Calculated properties

Ag1 Ba1 S1 Se2 Y1 (011) surface [Cmcm], Ag termination above Se; r²SCAN+rVV10; perpendicular relaxation of the outermost silver atoms away from the slab's central plane -0.18 Å
LaMnCoSi2 [I-4m2], (001) surface, ending in half a plane of La over Si; DFT-r2SCAN; perpendicular relaxation of the outermost lanthanum atoms away from the slab's central plane -0.29 Å
Ba1 F6 Ir1 (14-50) surface [R-3], F (out of BaIrF2) termination above a half layer of F, a half layer of F, BaIrF (out of BaIrF2) and 2 F; DFT-r2SCAN; perpendicular relaxation of the outermost fluorine atoms away from the slab's central plane -0.04 Å
Ge1 O4 Th1 (100) surface [I41/amd], O termination above ThGeO2; DFT-r2SCAN; perpendicular relaxation of the outermost oxygen atoms away from the slab's central plane -0.09 Å
Pb1 Se2 (112) surface [I4/mcm], a half layer of Pb2Se2 termination above Se; r²SCAN+rVV10; perpendicular relaxation of the outermost selenium atoms away from the slab's central plane -0.10 Å; perpendicular relaxation of the outermost lead atoms away from the slab's central plane -0.29 Å
CdZnS2 [I-42d], (102) surface, ending in S over Cd2Zn2S2; DFT-r2SCAN; perpendicular relaxation of the outermost sulfur atoms away from the slab's central plane 0.12 Å
Ba1 Hf1 Te3 (001) surface [Pnma], Te termination above Ba; r²SCAN+rVV10; perpendicular relaxation of the outermost tellurium atoms away from the slab's central plane 0.02 Å
Chevrel-phase YbMo6S8 (01-12) surface, S termination above a half layer of S and Mo; DFT-r2SCAN; perpendicular relaxation of the outermost sulfur atoms away from the slab's central plane 0.14 Å
La4 P1 S1 Te2 (111) surface [P2/m], 2 La termination above PTe2S; r²SCAN+rVV10; perpendicular relaxation of the outermost lanthanum atoms away from the slab's central plane -0.20 Å
C12H12BN8Tl [P-1], (100) surface, ending in Tl over H; r²SCAN+rVV10; perpendicular relaxation of the outermost thallium atoms away from the slab's central plane 0.58 Å
Cl4 Cs2 Pt1 (110) surface [P4/mmm], a half layer of Cs termination above Cl; r²SCAN+rVV10; perpendicular relaxation of the outermost cesium atoms away from the slab's central plane -0.29 Å
La1 Ru3 Si2 (0001) surface [P6/mmm], a half layer of LaSi2 termination above 3 Ru; DFT-r2SCAN; perpendicular relaxation of the outermost lanthanum atoms away from the slab's central plane -0.09 Å; perpendicular relaxation of the outermost silicon atoms away from the slab's central plane -0.16 Å
Ba1 Nb4 O11 (10-10) surface [P6322], a half layer of Nb2O2 termination above 2 O and 2 O; DFT-r2SCAN; perpendicular relaxation of the outermost niobium atoms away from the slab's central plane -0.36 Å; perpendicular relaxation of the outermost oxygen atoms away from the slab's central plane 0.95 Å
trigonal SrGe2 (10-11) surface, Ge termination above Sr; DFT-r2SCAN; perpendicular relaxation of the outermost germanium atoms away from the slab's central plane -0.14 Å
ZrIr2 [Fd-3m], (110) surface, ending in half a plane of Ir over ZrIr; DFT-r2SCAN; perpendicular relaxation of the outermost iridium atoms away from the slab's central plane -0.27 Å
Ag3 Au1 Ca2 (010) surface [Cm], Ag3 Au1 Ca2 termination above Ag3 Au1 Ca2; DFT-r2SCAN; perpendicular relaxation of the outermost calcium atoms away from the slab's central plane -0.25 Å; perpendicular relaxation of the outermost silver atoms away from the slab's central plane 0.06 Å; perpendicular relaxation of the outermost gold atoms away from the slab's central plane -0.11 Å